Simulation summary

With DFT (r2SCAN), we obtain for YAlO3 (yttrium monoaluminate) [Pnma] (under uniaxial strain of +1.2% in the [100] direction) a largest Y–ligand distance in the first coordination shell of 2.568 angstrom and an average lateral strain of -0.309 %. With hybrid DFT (HSE06), we obtain for SrYScTe4 [P2/m] ((001) plane strained biaxially by +1.6%) a largest Y–ligand distance in the first coordination shell of 3.094 angstrom and a lattice strain perpendicular to the (001) planes of -1.325 %. Calculations on YSc2InN4 [Pmmm] ((010) plane strained biaxially by +1.5%) with DFT (r2SCAN) yield a largest Y–ligand distance in the first coordination shell of 2.368 angstrom and a lattice strain perpendicular to the (010) planes of -1.022 %. Calculations on Y2Se3 (diyttrium triselenide) [C2/m] ((001) plane strained biaxially by +1.5%) with hybrid DFT (HSE06) yield a largest Y–ligand distance in the first coordination shell of 2.956 angstrom and a lattice strain perpendicular to the (001) planes of -1.083 %. Calculations on LaYMo2N6 [Pm] (-2.4% uniaxial strain along [001]) with DFT (r2SCAN) yield a largest Y–ligand distance in the first coordination shell of 2.446 angstrom and an average lateral strain of 0.692 %.